Simulation summary

Crystal	Space group	Case	lab value	Theory	Remark	Work function [eV]
hexagonal close-packed Ba(10-10)	-	15.0 Å thick film	Ba (Im-3m): work function 2.5 eV (value at 0 K)	DFT-r2SCAN	-	2.29
Ca1 N6 Zr5	-	(010)-cut slab, ~15 Å slab cut parallel to the {110} planes of the cubic parent structure	-	MS-B86bl	-	2.45
Bi1 Ca2 S1(11-20)	R-3m, rhombohedral	4.0 Å thick film	-	DFT-PBEsol	-	2.95
Co2PdAl3	P4/mmm	(110) surface, 5.9 Å film	-	DFT-HSE06	doubtful	4.82
Cu3Sn	-	(111) film, about 9 Å thick, with In for the outermost Sn	-	DFT-HSE06	doubtful: this k-mesh is coarse for a metal	4.37
Ru1 Sn3 Sr1(100)	I4mm, tetragonal	7.2 Å thick film	-	r2SCAN+SOC	-	3.94
Ag5Al	Cmmm	(010) surface, 6.0 Å film	-	r2SCAN+D4	doubtful	4.29
Si4 Ta1 W1(110)	P4/mmm, tetragonal	11.4 Å thick film	-	DFT-HSE06	-	4.17